clean Ru(0001) surface, reaction Ru(acac)3 → C15H20O6Ru* + H* (by C-H scission; Ru(acac)3 = tris(acetylacetonato)ruthenium) at a full inhibitor layer of butanethiol (bound by BuSH → C4H9S* + ½ H2; 5.7 per nm²), 1.57 nm² periodic slab model; r2SCAN+rVV10 (remark: not checked against measurements; a surface atom is drawn up, over an unknown barrier; from a constrained structure, not a true saddle); transition-state energy referenced to the reactants at infinite separation 3.60 eV; surface reaction barrier starting from the adsorbed state 4.37 eV; ΔETS = ETS(with inhibitor) − ETS(without inhibitor), best site on each surface 7.23 eV
bare W(110), reaction [C6H5N]H* + SiH2(NEt2)2 → [C6H5N]SiH2(NEt2)* + HNEt2 (SiH2(NEt2)2 = bis(diethylamino)silane) at a full inhibitor layer of aniline (bound by aniline → C6H6N* + ½ H2; 2.7 per nm²), 1.48 nm² cell; optB88-vdW//r2SCAN+rVV10 (remark: not checked against measurements; an unconfirmed saddle); transition-state energy referenced to the reactants at infinite separation 0.88 eV; surface reaction barrier starting from the adsorbed state 1.90 eV
amorphous HfO2 with 6.7 OH per nm², reaction O-H* + HfCp(OMe)3 → O-Hf(C5H5)(OMe)2* + MeOH (HfCp(OMe)3 = (cyclopentadienyl)trimethoxohafnium) at a full inhibitor layer of (dimethylamino)trimethylsilane (bound by SiMe3(NMe2) + H* → SiC3H9* + C2H7N; 2.5 per nm²), 1.19 nm² cell; r2SCAN+rVV10 (remark: not checked against measurements; one patch of a glass that a learned potential made); transition-state energy referenced to the reactants at infinite separation 0.12 eV; surface reaction barrier starting from the adsorbed state 1.02 eV; ΔETS = ETS(with inhibitor) − ETS(without inhibitor), best site on each surface 2.12 eV; reaction energy from the separated reactants to the adsorbed products -0.12 eV; overall energy change of reaction from isolated reactants to isolated products 0.00 eV